We ran ωB97M-V/SMD//B3LYP-D4 on Al-P bond breaking by HBr(aq) in AlP modeled as an AlCl2(H2O)-PH2 cluster (3 further explicit waters, etchant at 1 mol/L, its parts already together, a path on which the metal first binds the new group) (remark: this method missed its lab check; includes the metal's uptake of water; the metal may hold too few waters) and found that its Gibbs free energy change from the separated reactants to the product complex at 25 °C is -76.8 kJ mol⁻¹.